DFT results

When S substituting for Ir at the Σ3 (112)[1-10] symmetric tilt grain boundary in CsCl-type IrAl (most stable site, one solute atom per 0.88 nm²) is calculated with DFT-r2SCAN, the d_min(S-Al) at the S solute is 2.30 Å, the d_min(S-Ir) at the S solute is 2.32 Å, the atoms-in-molecules (AIM) charge of the S solute atom is -1.38 e and the Voronoi volume V_V of solute S is 14.2 Å^3.
When S substituting for Al at the coincidence interface of Al-terminated θ-CuAl2(001) with two sheets of graphene (most stable site, one solute atom per 1.08 nm², matched at 3:20 surface cells, rotated by 15°, graphene strained by 3.5% and -0.4%) is calculated with r2SCAN+rVV10 (remark: an idealized interface, with no sites tried inside the graphene), the d_min(S-Al) at the S solute is 2.29 Å, the d_min(S-Cu) at the S solute is 2.34 Å, the d_min(S-C) at the S solute is 2.97 Å and the Voronoi volume V_V of solute S is 21.2 Å^3.